Computed values

When an O vacancy holding one H in amorphous Ga-Zn oxide (Ga:Zn = 2:1) (mean value over the sites) is calculated with r²SCAN + transition-state theory (remark: a learned potential made the glass; not checked against measurements), the log10(k/s⁻¹) of the lowest-barrier metal-to-metal H hop at 100 °C, q = +1 is -11.3 and the log10(k/s⁻¹) of the lowest-barrier metal-to-metal H hop at 400 °C, q = +1 is -0.4.
When an ordered monolayer of the carboxylic acid C19H38O2 (R-COOH → RCOO* + ½ H2, R = octadecyl) on bare CoSi2(111), ending in a Si-Co-Si trilayer (5.47 molecules/nm², 2 per cell) is calculated with optB88-vdW on rev-vdW-DF2 geometries (remark: this kind of calculation missed its lab check; such changes were mostly too negative; noisy by about 0.05 eV), the ΔΦ is -1.65 eV.
When Pb on Ga's site in wurtzite GaN in P63mc (charge -1, no free-carrier scattering, 1e20 defects/cm³, 300 K, relaxation-time approximation) is calculated with PBEsol (partly with r²SCAN force constants) + T-matrix and Boltzmann transport (remark: the same calculation in r2SCAN missed its lab check on dopants that give free carriers; the defect's scattering is probably a little low), the cut-off frequency below which phonon modes account for 50% of the lattice heat conduction is 3.4 THz and the MFP at the 50% point of the phonon thermal conductivity accumulation function is 97 nm.
We ran HISS + transition-state theory with a kT/h prefactor on an O vacancy in the near-interface region of SiO$_{2}$ on strained Si$_{0.75}$Ge$_{0.25}$(001) (matched to Si) (0.9 Å into the Si0.75Ge0.25 from interface 1, total charge 0, reaction: Si-Si + H2O → Si-OH + H-Si) (remark: one path at one site in one model; the bonds that change differ from those named; not checked against measurements) and found that its base-10 logarithm of the reverse rate constant (s⁻¹) including zero-point energy at 125 °C is -8.3 and its base-10 logarithm of the reverse rate constant (s⁻¹) including zero-point energy at 400 °C is 0.6.
When an unsupported 6-cation-layer (111) slab cleaved from ferroelectric o-ZrO$_{2}$ (Pca21) (polar c axis, 1 OH⁻ and 1 H⁺ on the positive and negative faces respectively, doping 2 La_Zr and 1 O vacancy per 46 Å², dopants at the negative-face surface cation layer) is calculated with LDA on r²SCAN+rVV10 geometries (remark: the same calculation in r2SCAN+rVV10 missed its lab check; includes a lasting rearrangement of the host; the doped film is only metastable with the dopants in the middle), the ΔE$_{seg}$ referenced to the film's central layers (negative if exothermic) is -1.076 eV per La.
We ran r²SCAN+rVV10 on the ligand transfer F* + SiCl4 → Cl* + SiFCl3, which hands Cl to a top Hf atom (originally bonded to 6 F; already with 2 Cl in place of as many F) on HfF$_{4}$ (100) surface (in-plane supercell area: 1.52 nm2) (remark: other bonds change too) and found that its zero-point vibrational energy correction to the overall reaction energy, separated reactants to separated products is 0.01 eV.
When the Zn-Ti pair (Zn$_{\mathrm{Ga}}$–Ti$_{\mathrm{Ga}}$) in β-Ga$_{2}$O$_{3}$ in C2/m (charge +1, spin 1/2, on the Ga site with 4 O at a mean 1.84 Å and the Ga site with 6 O at a mean 2.00 Å, about C1 symmetry, nucleus: O with 2 Ga at 1.91 to 2.04 Å and 1 Zn at 1.99 Å, with the most spin) is calculated with HSE06, the p-orbital spin population in the atom's PAW sphere is 0.604 electrons.
When adsorbed SiH$_{3}$SiH$_{2}$SiH$_{2}$ on Si-terminated Mo$_{3}$Si(110) carrying 14.8 pre-adsorbed F per nm² (periodic surface cell of 1.35 square nanometres) is calculated with r²SCAN+rVV10//rev-vdW-DF2 (remark: the same calculation in rev-vdW-DF2 missed its lab check on clean surfaces; the surface itself rearranges; the layer rearranges into a lower form than its reference; the layer has a lower arrangement that the search missed; may include a further rebuilding of the surface), the formation energy relative to SiH$_{4}$(g) and H$_{2}$(g) is -0.49 eV.
We ran r²SCAN+rVV10 on hydroxylated monoclinic ZrO2(001), with 7.5 bridging OH per nm², after adsorbing 0.9 HCl per nm² (1.07 nm² cell) and found that its valence band maximum of the slab's upper half relative to vacuum is -6.96 eV and its vacuum-referenced CBM projected on the upper half of the slab is -2.80 eV.
When a defect complex of an O vacancy and 2 N substituted for 2 adjoining O in the vicinity of the a-SiO$_{2}$–a-InGaZnO$_{4}$ interface (structural model 2) (depth in a-InGaZnO$_{4}$ = 6.6 Å, relative to interface 1) is calculated with TASK (remark: one site in one model; a metastable level in HSE06; the glass itself may hold the carrier; involves a charge at which two N have bonded as N2 or its anion; includes a wider rearrangement of the stack; an unsure charge correction; the same calculation in HSE06 missed its lab check), the ε(+4/+3) − E$_{VBM}$, a-InGaZnO$_{4}$ is 1.85 eV.
We ran r2SCAN on an In dangling bond (backed by two As and two O) near the interface of Al2O3 on In-terminated InAs(001) (1.0 Å into the InAs from interface 1, the upper cation-terminated (001) face of InAs against Al2O3, total charge +1, reaction: In-H + H on an anion → bare In + H2) (remark: one path at one site in one model; may include a change elsewhere in the stack; the reactants have a lower arrangement; not checked against measurements) and found that its forward activation energy is 0.04 eV and its total-energy change from initial to final state is -1.20 eV.
We ran PBEsol on r²SCAN geometries on Sc migration by the vacancy mechanism in Ni3Si in Pm-3m (starting from Sc on Ni's site and a vacancy of Ni, whose lowest pair has Sc moved to Si's site) (remark: the same calculation in r2SCAN missed its lab check; an upper bound) and found that its extrinsic diffusion activation energy (fixed vacancy concentration) is 0.83 eV.
When a Zn atom (bonded to 4 O; 3.89 Å from the defect) at an O vacancy (charge +2; the missing O was bonded to 3 In and 1 Zn; nearest metals In at 2.1 Å, In at 2.4 Å, In at 2.7 Å, Zn at 2.8 Å and Zn at 3.4 Å) in amorphous multicomponent oxide with In, Ga and Zn cations in a mole ratio of 2:1:3 is calculated with r2SCAN (remark: such values missed their lab check; a learned potential made the glass; includes a lasting rearrangement of the glass), the ⁶⁷Zn quadrupolar coupling constant C_Q is 21.9 MHz and the asymmetry parameter η of the electric field gradient tensor is 0.61.
When the breaking of the Al-N bond in a cluster model of AlN, AlCl2(H2O)-NHAl(OH)2(H2O), on reaction with H3PO4 in the aqueous phase (3 further explicit waters, etchant at 1 mol/L, a path on which the metal first binds the new group) is calculated with ωB97M-V/SMD//B3LYP-D4 (remark: this method missed its lab check; the metal has fewer neighbors than in many solids, so may react far more easily than its film; the metal may hold too few waters; ωB97M-V's barriers on metals are below measured ones; forms with a further bridge, which can be much lower, were left out), the Gibbs energy of activation at 25 °C taken as the largest increase from the reactants or any preceding minimum is 59.0 kJ mol⁻¹ and the lg(k/s⁻¹) per bond from Eyring theory at 25 °C and c(etchant) = 1 mol/L is 2.5.
When the reaction O-SiMe2(NMe2)* + H2O → O-SiMe2(OH)* + HNMe2 (co-reactant's ligand exchange; following O-H* + SiMe2(NMe2)2 → O-SiMe2(NMe2)* + HNMe2; the grafted Si is bonded to one O of the surface) on amorphous InGaZnO$_{4}$ with a surface OH density of 6.9 nm⁻² (computational cell spanning 1.16 nm^2) is calculated with transition-state theory on r²SCAN+rVV10 (remark: this method missed its lab check on barriers; a higher saddle may lie on the way; one patch of a glass that a learned potential made), the log10(r/s⁻¹) per free site from the gas at 1 Torr and 100 °C is -0.8, the log10(r/s⁻¹) per free site from the gas at 1 Torr and 200 °C is -0.4, the log10(r/s⁻¹) per free site from the gas at 1 Torr and 300 °C is -0.1, the log10(r/s⁻¹) per free site from the gas at 1 Torr and 400 °C is 0.2, the common logarithm of the barrier-crossing rate constant in s⁻¹, starting from an intermediate, T = 100 °C is 0.1 and the common logarithm of the barrier-crossing rate constant in s⁻¹, starting from an intermediate, T = 200 °C is 2.7.
We ran r²SCAN+rVV10 on a ferroelectric Pca2_1 Hf$_{0.5}$Zr$_{0.5}$O$_{2}$(001) film sandwiched between O-terminated RuO$_{2}$(100) electrodes under short-circuit conditions (8 cation planes thick, ordered alloy, rutile RuO2 strained to fit the film, abrupt single-domain model, polarization counted from cubic fluorite, with 1/2 O removed for each outermost cation at its top interface, polarized away from the top interface, at the interface that the polarization points away from) (remark: not checked against measurements; the film reconstructed here) and found that its 2D density of Hf(film)···Ru(electrode) close contacts is 7.6 per nm², its shortest Hf(film)–Ru(electrode) distance is 3.02 angstrom and its average Hf(film)–Ru(electrode) contact distance is 3.34 angstrom.
We ran HSE06 on r²SCAN geometries on a Zn atom (bonded to 3 O and 1 H; to 4 O without the defect; 1.68 Å from the defect) at an O vacancy holding one H (charge -1; as H on metal; the missing O was bonded to 1 In and 3 Zn; nearest metals In at 1.7 Å, Zn at 1.9 Å, Zn at 2.0 Å, Zn at 2.2 Å and Zn at 3.1 Å) in amorphous In-Zn-O with In:Zn = 1:3 (remark: such values missed their lab check; a learned potential made the glass; it may ionize in a larger cell; metals trap two of the electrons, and in HSE06 such forms are almost never as stable as charge +1) and found that its ⁶⁷Zn quadrupolar coupling constant C_Q is -19.5 MHz.
We ran ωB97M-V/SMD//B3LYP-D4 with 12 explicit outer waters on aqueous [CuF3(H2O)3] (octahedral, triplet) and found that its net IAO charge on the outer-sphere waters is 0.27 e.
When an unsupported 6-cation-layer (111) slab cleaved from ferroelectric o-Hf$_{0.5}$Zr$_{0.5}$O$_{2}$ (Pca21) (polar axis c, Hf and Zr in alternate planes, 1×2 cell, with 2 × (OH⁻ added on the positive face and H⁺ added on the negative face), doped with 1 Si for Hf per 91 Å² cell, dopants in the outermost cation layer at the polarization's positive face) is calculated with r²SCAN+rVV10 (remark: not checked against measurements; includes a lasting rearrangement of the host; sensitive to the arrangement of H; the k-mesh can miss a band edge), the ionization energy at the positive polar face is 6.80 eV, the ionization potential (IP) of the negative polar face is 6.24 eV, the EA of the positively polarized surface is 2.45 eV, the electron affinity (EA) on the face with negative polarisation charge is 1.89 eV and the theoretical bandgap energy (counting any surface states) is 4.35 eV.
When an O atom (bonded to 2 In and 2 Zn; 2.93 Å from the defect) at an O vacancy (charge 0; the missing O was bonded to 2 In and 2 Zn; nearest metals In at 1.7 Å, Zn at 1.9 Å, Zn at 2.1 Å, In at 2.9 Å and Zn at 3.2 Å) in amorphous In-Zn-O with In:Zn = 1:5 is calculated with r2SCAN (remark: not checked against measurements; a learned potential made the glass; it may ionize in a larger cell; with the core hole its sign may differ), the initial-state oxygen 1s core-electron binding energy minus its mean value in the film without defects is 0.05 eV and the change in the atom's initial-state O 1s binding energy on introducing the defect is 0.09 eV.
We ran r²SCAN+rVV10 on zincblende ZnS with 33.3% Mg cation substitution (σ = 0, single SQS configuration, Zn$_{32}$Mg$_{16}$S$_{48}$) (remark: not checked against measurements) and found that its a is 5.462 angstrom.
When vacancy-assisted Si migration in RuTi in Pm-3m (occupying the Ru lattice site, associated with a missing Ru atom) is calculated with r2SCAN (remark: a structure wasn't relaxed in its final electronic state), the net atomic charge of Si from Bader analysis, lowest-energy state is -1.33 e, the magnetic moment of the silicon atom in the minimum-energy configuration is 0 μB, the ΔV$_{rel}$ (ground state) is -3.4 Å³, the closest Si-Ti contact in the lowest-energy structure is 2.67 angstrom and the closest Si-Ru contact in the lowest-energy structure is 2.98 angstrom.
When the H-vacancy pair (H$_{\mathrm{i}}$–V$_{\mathrm{In}}$) in InP (charge -1, spin 1/2, about Cs symmetry, nucleus: P with 4 In at 2.56 to 2.57 Å, 4.05 Å from the atom with the most spin) is calculated with DD-PBE0 on HSE06 geometries (remark: the isotropic part lacks core polarization), the ³¹P Fermi contact hyperfine constant is 25.0 MHz and the ³¹P anisotropic hyperfine coupling constant b (A∥ = a + 2b) is 16.2 MHz.
We ran r²SCAN+rVV10 on the reaction O-AlEt2* + O3 → O-AlEt(OOOEt)* (oxidant's insertion; following O-H* + AlEt3 → O-AlEt2* + C2H6; the grafted Al is bonded to one O and one OH of the surface) on hydroxylated (0001) surface of α-Al$_{2}$O$_{3}$ with a bridging OH density of 15.3 nm⁻² (1.37 nm² simulation cell) (remark: not checked against measurements; an electron probably moves on adsorption; the surface has already gained unpaired spins) and found that its reactant adsorption energy (negative if bound) is -1.80 eV.